Computed values

Cl dopant at the O site of amorphous In-Zn-O with cation ratio In:Zn = 1:3, O site originally coordinated by three In (2.08, 2.11, 2.35 Å) and one Zn (2.15 Å) by HSE06 (relaxed in HSE06) (remark: a learned potential made the glass; not checked against measurements; one site in one model; includes a lasting rearrangement of the glass) → reaction energy of filling the O vacancy (negative if favourable) (from ½Cl2, charge 0 when empty and +1 when filled, Fermi level at the conduction band minimum) -1.24 eV, reaction energy of filling the O vacancy (negative if favourable) (from ½Cl2, charge +2 when empty and +1 when filled, Fermi level at the conduction band minimum) -0.75 eV
N dopant at the O site of amorphous In-Ga-O with cation ratio In:Ga = 1:5, average over sites by r²SCAN (remark: a learned potential made the glass; not checked against measurements, and a related check on crystals missed) → reaction energy of filling the O vacancy (negative if favourable) (from ½N2, charge 0 when empty and -1 when filled, Fermi level at the conduction band minimum) -0.45 eV